Calculated properties

With DFT-PBEsol, we obtain for substitutional N next to substitutional Sn (N_Ge–Sn_Ge) in Ge (at the measured lattice, charge -1, Cs symmetry) (remark: the structure may be metastable in r2SCAN) an average distance between the defect N and its 2 neighbouring Ge atoms in a supercell of 64 lattice sites sampled at a single k-point of 1.915 Å.